DFT results

Task: estimate the vdW-DF-C09 result for ReMoSr2O6 (#225) (remark: doubtful: it includes the strain energy of another functional's geometry).
Answer: formation energy -2.5 eV/atom

Task: estimate the r2SCAN result for InYAg2Te4 (#82).
Answer: formation energy -0.6 eV/atom

Q: What does PBEsol give for LiCuGa2S4 (Ama2)?
A: The formation energy is -0.8 eV/atom.

Q: What does PBE+U give for V2Nb4Rb2O13 (#12)?
A: The formation energy is -2.8 eV/atom.

Q: What does PBEsol give for AlLa6Sb (#123)?
A: The formation energy is -0.4 eV/atom.

Q: What does r²SCAN+D3(BJ) give for In4Sb3As (#215) (remark: doubtful: it includes the strain energy of another functional's geometry)?
A: The formation energy is -0.2 eV/atom.

Q: What does r2SCAN give for indium(III) oxide (#115)?
A: The formation energy is -1.5 eV/atom.
Experimentally, In2O3 (Ia-3) has a formation enthalpy of -1.918 eV/atom (298 K).

Task: estimate the SevenNet-0 (machine-learned potential) result for Ag2Au2SSe (Amm2).
Answer: formation energy 0.0 eV/atom

Q: What does PBE give for InAuSe2 (#156)?
A: The formation energy is -0.3 eV/atom.

Task: estimate the RPBE result for In3Au2Pd (#160) (remark: doubtful: it includes the strain energy of another functional's geometry).
Answer: formation energy -0.1 eV/atom

Q: What does MACE-MPA-0 (machine-learned potential) give for ZnCd3S4 (Pm) (P1 order with 42% unlike pairs)?
A: The formation energy is -0.7 eV/atom.

Q: What does PBEsol give for VTaN2 (#25)?
A: The formation energy is -1.3 eV/atom.

Task: estimate the LDA result for lead indium niobate (#38).
Answer: formation energy -2.1 eV/atom

Task: estimate the PBE result for InZn2Zr (#123).
Answer: formation energy -0.3 eV/atom

Q: What does MACE-MPA-0 (machine-learned potential) give for Pb2Sr2As3Cl3 (#8)?
A: The formation energy is -1.1 eV/atom.

Task: estimate the LDA result for InAg7Se4 (C2/m).
Answer: formation energy 0.1 eV/atom

Task: estimate the PBEsol result for Ta2HfN3 (#164).
Answer: formation energy -1.4 eV/atom

Task: estimate the PBE+D3 result for ZnMgNF (#187).
Answer: formation energy -1.4 eV/atom

Task: estimate the rev-vdW-DF2 result for AlBAs2 (#12).
Answer: formation energy 0.0 eV/atom

Task: estimate the LAK result for GeSiCSn (#160) (remark: doubtful: it includes the strain energy of another functional's geometry).
Answer: formation energy 0.6 eV/atom

Task: estimate the LDA result for Ga7As2Sb5 (R3m).
Answer: formation energy -0.2 eV/atom

Task: estimate the PET-OMat-S (machine-learned potential) result for NbAlC2 (#174).
Answer: formation energy 0.5 eV/atom

Q: What does r2SCAN give for Al10RhTi5 (#99)?
A: The formation energy is -0.5 eV/atom.

Task: estimate the PBEsol result for NiNaCsF6 (#216).
Answer: formation energy -2.1 eV/atom

Task: estimate the PET-OMAD-S+D3(BJ) (machine-learned potential) result for GaTlSeTe (#160).
Answer: formation energy -0.2 eV/atom

Task: estimate the r2SCAN result for PdNiAuAg (Cm) (remark: doubtful: it includes the strain energy of another functional's geometry).
Answer: formation energy 0.1 eV/atom

Task: estimate the vdW-DF result for SnVS4 (#164).
Answer: formation energy -0.8 eV/atom

Q: What does PBEsol give for Zr2Ti2CN3 (R3m)?
A: The formation energy is -1.7 eV/atom.

Q: What does PBE give for NiCo2Rh (#25)?
A: The formation energy is 0.0 eV/atom.

Task: estimate the PBE+D3(BJ) result for TiSn2S3Se3 (P3m1).
Answer: formation energy -0.7 eV/atom

Task: estimate the PET-MAD-S 1.6 (machine-learned potential) result for Nb3C2 (#194).
Answer: formation energy -0.5 eV/atom

Task: estimate the PBE+D3(BJ) result for TiHf4S2Se8 (#156).
Answer: formation energy -1.3 eV/atom